DFT results

crystal	space group	system	method	remark	work function [eV]
Os2Al3	I4/mmm	free-standing 0.44 nm thick (110) film, 2 atomic layers	DFT (r2SCAN)	this method missed its lab check on elements' work functions	4.62